Simulation summary

PBEsol run on Ta2Nb3TiC6 (P3m1) finished: average DOS within approximately ±0.4 eV of the Fermi level = 0.332 states/eV per atom, modulus of rigidity (Hill average) = 218.4 GPa, Hill-averaged Young's modulus = 533.0 GPa, C11 = 597.4 GPa, C12 = 163.8 GPa, C13 = 195.1 GPa
rVV10 run on FeGe (No. 221) finished: average DOS within approximately ±0.4 eV of the Fermi level = 0.620 states/eV per atom, max. Γ phonon freq. (computed cell) = 271.3 cm^-1
PBEsol run on SrCaRu4P4 (No. 65) finished: average DOS within approximately ±0.4 eV of the Fermi level = 0.316 states/eV per atom, modulus of rigidity (Hill average) = 74.97 GPa, Hill-averaged Young's modulus = 177.3 GPa, max. Γ phonon freq. (computed cell) = 417.2 cm^-1, enthalpy of mixing ΔH_mix from the I4/mmm end members SrRu2P2 and CaRu2P2 = 16.28 meV/atom, Poisson's ratio ν_H in the Hill approximation = 0.182
r2SCAN-L run on FeBe3 (No. 123), uniaxially strained by +1.6% along [110], zero transverse strain (remark: not the ground state; doubtful: it relaxed to a cell whose proportions differ from the given one's by over 8%) finished: average DOS within approximately ±0.4 eV of the Fermi level = 0.389 states/eV per atom, largest atomic spin magnetic moment = 1.511 μ_B, energy relative to the unstrained structure = 2.054 meV/atom, uniaxial stress (+ tensile, − compressive) = 4.450 GPa
rVV10 run on ZrPtSTeSe2 (No. 8) finished: average DOS within approximately ±0.4 eV of the Fermi level = 0.224 states/eV per atom, enthalpy of mixing ΔH_mix from the Pm end members ZrPtSSe3 and ZrPtSTe3 = 19.04 meV/atom
TASK run on MoPtO4 (No. 109) finished: average DOS within approximately ±0.4 eV of the Fermi level = 0.529 states/eV per atom
HSE06 run on Ca8Cu3Ag (No. 89) (remark: doubtful) finished: average DOS within approximately ±0.4 eV of the Fermi level = 0.632 states/eV per atom
PBEsol run on VMo2P3 (No. 155) finished: average DOS within approximately ±0.4 eV of the Fermi level = 0.506 states/eV per atom, modulus of rigidity (Hill average) = 135.1 GPa, Hill-averaged Young's modulus = 336.6 GPa, max. Γ phonon freq. (computed cell) = 417.6 cm^-1, enthalpy of mixing ΔH_mix from the P-6m2 end members MoP and VP = -6.682 meV/atom, Poisson's ratio ν_H in the Hill approximation = 0.246
PBEsol run on TaNbMn (Ima2) finished: average DOS within approximately ±0.4 eV of the Fermi level = 1.227 states/eV per atom, modulus of rigidity (Hill average) = 33.58 GPa, Hill-averaged Young's modulus = 95.74 GPa, max. Γ phonon freq. (computed cell) = 280.9 cm^-1, enthalpy of mixing ΔH_mix from the I4/mcm end members Nb2Mn and Ta2Mn = -0.832 meV/atom, Poisson's ratio ν_H in the Hill approximation = 0.425
HSE06 run on TaSTe (No. 216) finished: average DOS within approximately ±0.4 eV of the Fermi level = 0.536 states/eV per atom
PBEsol run on La2W4SiGe3C2 (No. 107), uniaxially strained by +1.6% along [110], zero transverse strain finished: average DOS within approximately ±0.4 eV of the Fermi level = 0.458 states/eV per atom, energy relative to the unstrained structure = 5.304 meV/atom, uniaxial stress (+ tensile, − compressive) = 6.363 GPa
r2SCAN run on Ti2MoZr6N3 (C2/m), -2% uniaxial strain along [010] finished: average DOS within approximately ±0.4 eV of the Fermi level = 0.683 states/eV per atom, energy relative to the unstrained structure = 3.032 meV/atom, uniaxial stress (+ tensile, − compressive) = -2.779 GPa